{"compound": "La₆RhTe₂", "space_group": "#189", "method": "PET-OMat-S (machine-learned potential)", "Voigt–Reuss–Hill shear modulus [GPa]": 23.73, "isotropic Young's modulus in the Voigt–Reuss–Hill (VRH) scheme [GPa]": 60.39, "elastic constant C11 [GPa]": 73.15, "elastic constant C12 [GPa]": 29.49, "elastic constant C13 [GPa]": 30.64, "elastic constant C33 [GPa]": 70.45}
{"compound": "ordered Cd₀.₂₅Hg₀.₇₅S₀.₅Te₀.₂₅Se₀.₂₅", "space_group": "#38", "method": "PET-MAD-S 1.6 (machine-learned potential)", "Voigt–Reuss–Hill shear modulus [GPa]": 13.39, "isotropic Young's modulus in the Voigt–Reuss–Hill (VRH) scheme [GPa]": 36.72, "maximum zone-centre vibrational frequency of the computational cell [cm⁻¹]": 254.3, "excess enthalpy over a mechanical mixture of Amm2 CdHg₃S₂Te₂ and Amm2 CdHg₃S₂Se₂ [meV/atom]": 11.74, "Voigt-Reuss-Hill Poisson ratio ν_VRH": 0.371, "aggregate compressional wave velocity VP [km s⁻¹]": 3.054}
{"compound": "PbZrO3", "space_group": "R3c", "method": "HSE06", "Voigt–Reuss–Hill shear modulus [GPa]": 60.48, "isotropic Young's modulus in the Voigt–Reuss–Hill (VRH) scheme [GPa]": 143.0, "elastic constant C13 [GPa]": 20.81, "elastic constant C44 [GPa]": 50.04, "speed of sound (shear waves, polycrystal) [km s⁻¹]": 2.771, "elastic-constant Debye temperature TD [K]": 371.9}
{"compound": "CdZn₂SSe₂", "space_group": "#8", "method": "r2SCAN", "Voigt–Reuss–Hill shear modulus [GPa]": 25.19, "isotropic Young's modulus in the Voigt–Reuss–Hill (VRH) scheme [GPa]": 66.75, "Voigt-Reuss-Hill Poisson ratio ν_VRH": 0.325, "aggregate compressional wave velocity VP [km s⁻¹]": 4.357, "speed of sound (shear waves, polycrystal) [km s⁻¹]": 2.219, "elastic-constant Debye temperature TD [K]": 258.7}
{"compound": "V₅MoFe₂", "space_group": "#139", "method": "MACE-MPA-0 (machine-learned potential)", "Voigt–Reuss–Hill shear modulus [GPa]": 80.61, "isotropic Young's modulus in the Voigt–Reuss–Hill (VRH) scheme [GPa]": 215.7, "elastic constant C11 [GPa]": 332.6, "elastic constant C12 [GPa]": 156.8, "elastic constant C13 [GPa]": 165.7, "elastic constant C33 [GPa]": 360.6}
{"compound": "BaRh₃Ge₂", "space_group": "#191", "method": "HSEsol", "Voigt–Reuss–Hill shear modulus [GPa]": 82.40, "isotropic Young's modulus in the Voigt–Reuss–Hill (VRH) scheme [GPa]": 209.2, "elastic constant C11 [GPa]": 239.6, "elastic constant C12 [GPa]": 70.15, "elastic constant C13 [GPa]": 117.1, "elastic constant C33 [GPa]": 300.5}
{"compound": "Co₇Ni", "space_group": "#225", "method": "SevenNet-l3i5 (machine-learned potential)", "Voigt–Reuss–Hill shear modulus [GPa]": 71.77, "isotropic Young's modulus in the Voigt–Reuss–Hill (VRH) scheme [GPa]": 182.8, "elastic constant C11 [GPa]": 176.2, "elastic constant C12 [GPa]": 113.8, "elastic constant C44 [GPa]": 124.0, "Voigt-Reuss-Hill Poisson ratio ν_VRH": 0.274}
{"compound": "Sc₅Bi₃SbTe", "space_group": "#8", "method": "MACE-MPA-0 (machine-learned potential)", "Voigt–Reuss–Hill shear modulus [GPa]": 37.81, "isotropic Young's modulus in the Voigt–Reuss–Hill (VRH) scheme [GPa]": 93.91, "maximum zone-centre vibrational frequency of the computational cell [cm⁻¹]": 190.7, "excess enthalpy over a mechanical mixture of I4/m Sc₅Bi₄Te and I4/m Sc₅Sb₄Te [meV/atom]": 1.176, "Voigt-Reuss-Hill Poisson ratio ν_VRH": 0.242, "aggregate compressional wave velocity VP [km s⁻¹]": 4.024}
{"compound": "Ti4MoN4", "space_group": "I4/m", "method": "PET-MAD-S 1.6 (machine-learned potential)", "Voigt–Reuss–Hill shear modulus [GPa]": 142.3, "isotropic Young's modulus in the Voigt–Reuss–Hill (VRH) scheme [GPa]": 358.8, "elastic constant C11 [GPa]": 462.9, "elastic constant C12 [GPa]": 182.5, "elastic constant C13 [GPa]": 109.1, "elastic constant C33 [GPa]": 517.3}
{"compound": "Rh₃Ga", "space_group": "#59", "method": "PET-OMat-S (machine-learned potential)", "Voigt–Reuss–Hill shear modulus [GPa]": 61.94, "isotropic Young's modulus in the Voigt–Reuss–Hill (VRH) scheme [GPa]": 169.1, "Voigt-Reuss-Hill Poisson ratio ν_VRH": 0.365, "aggregate compressional wave velocity VP [km s⁻¹]": 5.123, "speed of sound (shear waves, polycrystal) [km s⁻¹]": 2.364, "elastic-constant Debye temperature TD [K]": 327.6}
{"compound": "ZrGa₂Al₃", "space_group": "#15", "method": "PET-MAD-S 1.6 (machine-learned potential)", "Voigt–Reuss–Hill shear modulus [GPa]": 26.51, "isotropic Young's modulus in the Voigt–Reuss–Hill (VRH) scheme [GPa]": 72.51, "Voigt-Reuss-Hill Poisson ratio ν_VRH": 0.367, "aggregate compressional wave velocity VP [km s⁻¹]": 4.992, "speed of sound (shear waves, polycrystal) [km s⁻¹]": 2.285, "elastic-constant Debye temperature TD [K]": 298.3}
{"compound": "InAl₂P₃", "space_group": "#9", "method": "HSE06", "Voigt–Reuss–Hill shear modulus [GPa]": 45.72, "isotropic Young's modulus in the Voigt–Reuss–Hill (VRH) scheme [GPa]": 116.0, "Voigt-Reuss-Hill Poisson ratio ν_VRH": 0.269, "theoretical Vickers hardness (Hv, empirical model) [GPa]": 6.903, "aggregate compressional wave velocity VP [km s⁻¹]": 6.624, "speed of sound (shear waves, polycrystal) [km s⁻¹]": 3.726}
{"compound": "Ti3Co2Au3", "space_group": "P-62m", "method": "EAM (force field)", "Voigt–Reuss–Hill shear modulus [GPa]": 34.44, "isotropic Young's modulus in the Voigt–Reuss–Hill (VRH) scheme [GPa]": 94.90, "elastic constant C11 [GPa]": 168.8, "elastic constant C12 [GPa]": 112.4, "elastic constant C13 [GPa]": 108.3, "elastic constant C33 [GPa]": 167.8}
{"compound": "BaIrSbO₆", "space_group": "#149", "method": "MACE-MPA-0 (machine-learned potential)", "Voigt–Reuss–Hill shear modulus [GPa]": 31.43, "isotropic Young's modulus in the Voigt–Reuss–Hill (VRH) scheme [GPa]": 83.58, "elastic constant C11 [GPa]": 153.6, "elastic constant C12 [GPa]": 84.43, "elastic constant C13 [GPa]": 46.56, "elastic constant C33 [GPa]": 103.7}
{"compound": "Ga3Al4N7", "space_group": "R-3m", "method": "PET-OMat-S (machine-learned potential)", "Voigt–Reuss–Hill shear modulus [GPa]": 162.3, "isotropic Young's modulus in the Voigt–Reuss–Hill (VRH) scheme [GPa]": 393.0, "elastic constant C11 [GPa]": 504.4, "elastic constant C12 [GPa]": 116.8, "elastic constant C13 [GPa]": 64.21, "elastic constant C33 [GPa]": 538.4}
{"compound": "Sc₂SnS₄", "space_group": "#123", "method": "PET-OMat-S (machine-learned potential)", "Voigt–Reuss–Hill shear modulus [GPa]": 42.50, "isotropic Young's modulus in the Voigt–Reuss–Hill (VRH) scheme [GPa]": 106.6, "elastic constant C11 [GPa]": 168.7, "elastic constant C12 [GPa]": 13.90, "elastic constant C13 [GPa]": 27.48, "elastic constant C33 [GPa]": 174.2}
{"compound": "SrCuFeCoF₈", "space_group": "#35", "method": "PET-OMat-S (machine-learned potential)", "Voigt–Reuss–Hill shear modulus [GPa]": 22.60, "isotropic Young's modulus in the Voigt–Reuss–Hill (VRH) scheme [GPa]": 60.97, "maximum zone-centre vibrational frequency of the computational cell [cm⁻¹]": 427.7, "excess enthalpy over a mechanical mixture of Cmmm SrCuCo₂F₈ and Cmmm SrCuFe₂F₈ [meV/atom]": 0.930, "Voigt-Reuss-Hill Poisson ratio ν_VRH": 0.349, "aggregate compressional wave velocity VP [km s⁻¹]": 4.885}
{"compound": "BaAl₂Ti₂O₈", "space_group": "#147", "method": "PBEsol", "Voigt–Reuss–Hill shear modulus [GPa]": 27.81, "isotropic Young's modulus in the Voigt–Reuss–Hill (VRH) scheme [GPa]": 74.44, "elastic constant C11 [GPa]": 128.9, "elastic constant C12 [GPa]": 64.14, "elastic constant C13 [GPa]": 52.92}
{"compound": "Sn2Ge6Se3STe4", "space_group": "Pm", "method": "PET-OMat-S (machine-learned potential)", "Voigt–Reuss–Hill shear modulus [GPa]": 17.54, "isotropic Young's modulus in the Voigt–Reuss–Hill (VRH) scheme [GPa]": 44.13, "maximum zone-centre vibrational frequency of the computational cell [cm⁻¹]": 217.4, "excess enthalpy over a mechanical mixture of R3m SnGe₃Se₂Te₂ and R3m SnGe₃S₂Te₂ [meV/atom]": -0.120, "Voigt-Reuss-Hill Poisson ratio ν_VRH": 0.258, "aggregate compressional wave velocity VP [km s⁻¹]": 3.106}
{"compound": "Ag4Si2SeSTe4", "space_group": "Cm", "method": "PET-MAD-S 1.6 (machine-learned potential)", "Voigt–Reuss–Hill shear modulus [GPa]": 11.57, "isotropic Young's modulus in the Voigt–Reuss–Hill (VRH) scheme [GPa]": 31.77, "maximum zone-centre vibrational frequency of the computational cell [cm⁻¹]": 397.9, "excess enthalpy over a mechanical mixture of Cmc21 Ag₂SiSeTe₂ and Cmc21 Ag₂SiSTe₂ [meV/atom]": 0.869, "Voigt-Reuss-Hill Poisson ratio ν_VRH": 0.373, "aggregate compressional wave velocity VP [km s⁻¹]": 3.200}
{"compound": "Y₅Ru₄Ni", "space_group": "#123", "method": "MACE-MPA-0 (machine-learned potential)", "Voigt–Reuss–Hill shear modulus [GPa]": 49.87, "isotropic Young's modulus in the Voigt–Reuss–Hill (VRH) scheme [GPa]": 127.4, "elastic constant C11 [GPa]": 200.1, "elastic constant C12 [GPa]": 41.46, "elastic constant C13 [GPa]": 47.47, "elastic constant C33 [GPa]": 184.6}
{"compound": "In6P4SbAs", "space_group": "Pm", "method": "PET-OMat-S (machine-learned potential)", "Voigt–Reuss–Hill shear modulus [GPa]": 27.57, "isotropic Young's modulus in the Voigt–Reuss–Hill (VRH) scheme [GPa]": 70.07, "maximum zone-centre vibrational frequency of the computational cell [cm⁻¹]": 307.1, "excess enthalpy over a mechanical mixture of Pmm2 In₃P₂As and Pmm2 In₃P₂Sb [meV/atom]": 1.236, "Voigt-Reuss-Hill Poisson ratio ν_VRH": 0.271, "theoretical Vickers hardness (Hv, empirical model) [GPa]": 4.163}
{"compound": "ordered CdS₀.₂₅Se₀.₅Te₀.₂₅", "space_group": "#121", "method": "PET-OMAD-S (machine-learned potential)", "Voigt–Reuss–Hill shear modulus [GPa]": 14.36, "isotropic Young's modulus in the Voigt–Reuss–Hill (VRH) scheme [GPa]": 39.28, "elastic constant C11 [GPa]": 59.94, "elastic constant C12 [GPa]": 44.01, "elastic constant C13 [GPa]": 44.24, "elastic constant C33 [GPa]": 60.29}
{"compound": "Rb2NaP", "space_group": "P63/mmc", "method": "PET-OMAD-S (machine-learned potential)", "Voigt–Reuss–Hill shear modulus [GPa]": 8.86, "isotropic Young's modulus in the Voigt–Reuss–Hill (VRH) scheme [GPa]": 22.26, "elastic constant C11 [GPa]": 31.63, "elastic constant C12 [GPa]": 12.51, "elastic constant C13 [GPa]": 9.85, "elastic constant C33 [GPa]": 17.16}
{"compound": "IrCoNi₂Al₄", "space_group": "#107", "method": "PET-OMat-S (machine-learned potential)", "Voigt–Reuss–Hill shear modulus [GPa]": 67.71, "isotropic Young's modulus in the Voigt–Reuss–Hill (VRH) scheme [GPa]": 179.9, "elastic constant C11 [GPa]": 289.2, "elastic constant C12 [GPa]": 69.79, "elastic constant C13 [GPa]": 162.5, "elastic constant C33 [GPa]": 203.0}
{"compound": "TiAuAl", "space_group": "#107", "method": "PET-MAD-S 1.6 (machine-learned potential)", "Voigt–Reuss–Hill shear modulus [GPa]": 51.22, "isotropic Young's modulus in the Voigt–Reuss–Hill (VRH) scheme [GPa]": 134.7, "elastic constant C11 [GPa]": 182.0, "elastic constant C12 [GPa]": 81.05, "elastic constant C13 [GPa]": 104.3, "elastic constant C33 [GPa]": 149.4}
{"compound": "CuCo2As2O8", "space_group": "P-1", "method": "CHGNet 0.3.0 (machine-learned potential)", "Voigt–Reuss–Hill shear modulus [GPa]": 20.18, "isotropic Young's modulus in the Voigt–Reuss–Hill (VRH) scheme [GPa]": 53.46, "Voigt-Reuss-Hill Poisson ratio ν_VRH": 0.325, "aggregate compressional wave velocity VP [km s⁻¹]": 4.094, "speed of sound (shear waves, polycrystal) [km s⁻¹]": 2.086, "elastic-constant Debye temperature TD [K]": 298.6}
{"compound": "WPt₄", "space_group": "#87", "method": "PET-MAD-S 1.6 (machine-learned potential)", "Voigt–Reuss–Hill shear modulus [GPa]": 110.4, "isotropic Young's modulus in the Voigt–Reuss–Hill (VRH) scheme [GPa]": 289.9, "elastic constant C11 [GPa]": 386.9, "elastic constant C12 [GPa]": 178.5, "elastic constant C13 [GPa]": 204.9, "elastic constant C33 [GPa]": 370.0}
{"compound": "MgSbSe₂Br", "space_group": "#12", "method": "PBEsol", "Voigt–Reuss–Hill shear modulus [GPa]": 20.01, "isotropic Young's modulus in the Voigt–Reuss–Hill (VRH) scheme [GPa]": 49.61, "Voigt-Reuss-Hill Poisson ratio ν_VRH": 0.240, "aggregate compressional wave velocity VP [km s⁻¹]": 3.415, "speed of sound (shear waves, polycrystal) [km s⁻¹]": 1.998}
{"compound": "Hf2GaN", "space_group": "P63/mmc", "method": "PET-MAD-S 1.6 (machine-learned potential)", "Voigt–Reuss–Hill shear modulus [GPa]": 109.9, "isotropic Young's modulus in the Voigt–Reuss–Hill (VRH) scheme [GPa]": 265.7, "elastic constant C11 [GPa]": 285.4, "elastic constant C12 [GPa]": 75.19, "elastic constant C13 [GPa]": 90.95, "elastic constant C33 [GPa]": 286.6}
{"compound": "HgAlGaTe₂Se₂", "space_group": "#1", "method": "r2SCAN", "Voigt–Reuss–Hill shear modulus [GPa]": 18.73, "isotropic Young's modulus in the Voigt–Reuss–Hill (VRH) scheme [GPa]": 47.35, "excess enthalpy over a mechanical mixture of P1 HgGa₂Te₂Se₂ and P1 HgAl₂Te₂Se₂ [meV/atom]": 2.535, "Voigt-Reuss-Hill Poisson ratio ν_VRH": 0.264, "aggregate compressional wave velocity VP [km s⁻¹]": 3.202, "speed of sound (shear waves, polycrystal) [km s⁻¹]": 1.814}
{"compound": "Eu₄Zn₇CuGa₈", "space_group": "#121", "method": "PET-OMat-S (machine-learned potential)", "remark": "not the ground state", "Voigt–Reuss–Hill shear modulus [GPa]": 24.26, "isotropic Young's modulus in the Voigt–Reuss–Hill (VRH) scheme [GPa]": 63.57, "maximum zone-centre vibrational frequency of the computational cell [cm⁻¹]": 222.5, "excess enthalpy over a mechanical mixture of P4/nmm EuCu₂Ga₂ and P4/nmm EuZn₂Ga₂ [meV/atom]": 5.881, "Voigt-Reuss-Hill Poisson ratio ν_VRH": 0.310, "aggregate compressional wave velocity VP [km s⁻¹]": 3.530}